* Ba3SnP4 (Pnma): r²SCAN+rVV10 electron density of states mass 1.5 m_e, effective density of conduction states at 300 K 4.8e+19 per cm³, distance to the next conduction band 0.00 eV, hole mass 0.52 m_e, hole density of states mass 1.1 m_e, effective density of valence states at 300 K 3e+19 per cm³
* Ca2Mg3Al (R-3m): r2SCAN volume 26.2 Å³/atom
* orthorhombic B4 Mn1 Pr1 (Pbam): r2SCAN volume 10.7 Å³/atom
* monoclinic At1 Ba2 N2 (C2/c): HSE06 theoretical band gap 0.48 eV
* monoclinic Cl9 Cr2 Cs3 Li1 (C2/m): HSE06 theoretical least direct gap 0.56 eV
* orthorhombic In2 Sr1 Zn1 (Cmcm): r2SCAN mean Bader charge (Sr) 1.33 e, mean Bader charge (Zn) -0.45 e, mean Bader charge (In) -0.44 e
* monoclinic Ce2 Ho1 N4 Y1 (P2/m): HSE06 (remark: 4f moments left out) sizes of the largest moments within atomic spheres (Ce) 0.85 μB
* tetragonal Ga1 Hf1 Zn2 (P4/mmm): r2SCAN bulk modulus 118 GPa